Simulation summary

With r2SCAN meta-GGA, we obtain for the amorphous phase of W50Si20N30 (without spin, neighbours within 0.45 Å of the summed covalent radii) (remark: a learned potential made the glass) a mean N-Si distance of 1.80 Å, a mean Si–Si bond distance of 2.51 Å, a mean N-W distance of 2.11 Å, a mean Si-W distance of 2.68 Å and a mean W–W bond distance of 3.03 Å.